DFT results

1. a-InGaO (In:Ga = 3:1), In atom (neighbours O at 2.10, 2.10, 2.22, 2.34 and 2.43 Å; H at 1.82 Å; nearest metal In at 3.23 Å; 1.82 Å from the defect) at interstitial H (charge -1; as H on metal; nearest metals In at 1.8 Å, In at 1.9 Å, Ga at 2.8 Å, In at 3.1 Å and In at 3.4 Å): HSE06 ΔSCF on r2SCAN geometries (remark: not checked against measurements; a learned potential made the glass; usually not the lowest form at this charge; without the cell's charged background, about 0.2 eV higher per unit of positive charge) indium 3d core-level binding energy minus its mean value in the film without defects -0.12 eV
2. a-InGaZnO$_{4}$ cooled at a rate of 3 × 10¹² K/s, In atom (neighbours O at 2.04, 2.07, 2.10, 2.24, 2.30 and 2.62 Å; nearest metal Ga at 2.95 Å; 3.1 Å from the defect) at interstitial H (charge +1; as a hydroxyl; nearest metals Ga at 2.5 Å, In at 2.7 Å, Ga at 2.9 Å, In at 3.1 Å and Zn at 3.1 Å): r2SCAN ΔSCF (remark: not checked against measurements; a learned potential made the glass; without the cell's charged background, about 0.2 eV higher per unit of positive charge) indium 3d core-level binding energy minus its mean value in the film without defects 0.11 eV